Computed values

| Compound | Space group | Theory | Result |
|---|---|---|---|
| orthorhombic Cs<sub>2</sub>MgH<sub>4</sub> | Pnma | r²SCAN | elastic stiffness constant C<sub>44</sub> 7.6 GPa; elastic stiffness constant C<sub>55</sub> 8.6 GPa; elastic stiffness constant C<sub>66</sub> 8.5 GPa |
| orthorhombic Y<sub>3</sub>MnS<sub>6</sub> | Cmc2<sub>1</sub> | r²SCAN | elastic stiffness constant C<sub>44</sub> 22.5 GPa; elastic stiffness constant C<sub>55</sub> 12.3 GPa; elastic stiffness constant C<sub>66</sub> 14.6 GPa |
| V2MnSi | Ama2 | r²SCAN | elastic stiffness constant C<sub>11</sub> 326 GPa; elastic stiffness constant C<sub>12</sub> 55.2 GPa; elastic stiffness constant C<sub>13</sub> 49.7 GPa; elastic stiffness constant C<sub>22</sub> 325 GPa; elastic stiffness constant C<sub>23</sub> 81.2 GPa; elastic stiffness constant C<sub>33</sub> 327 GPa |
| K3CoO2 | Pnma | r²SCAN | elastic stiffness constant C<sub>44</sub> 9.7 GPa; elastic stiffness constant C<sub>55</sub> 9.7 GPa; elastic stiffness constant C<sub>66</sub> 14.1 GPa |